Calculations on a Zn atom (bonded to 4 O; 3.66 Å from the defect) at an O vacancy holding one H (charge +1; as H on metal; the missing O was bonded to 2 Ga and 2 Zn; nearest metals Zn at 1.7 Å, Ga at 1.7 Å, Ga at 2.3 Å, Zn at 2.6 Å and Zn at 3.6 Å) in amorphous InGaZnO₄ (a-InGaZnO₄) with DFT-r2SCAN (remark: not checked against measurements; a learned potential made the glass; without the cell's charged background, about 0.2 eV higher per unit of positive charge; with the core hole its sign may differ) yield an initial-state Zn 1s core-level shift (CLS) from the mean Zn binding energy in the defect-free film of -0.19 eV and an initial-state zinc 1s core-electron binding energy minus that of the same atom without the defect of -0.20 eV.